Computed values

optB88-vdW run on cubic germanium diselenide in Pa-3 (remark: doubtful: it includes the strain energy of another functional's geometry) finished: relative total energy (P41212 phase taken as zero) = 44.91 meV per atom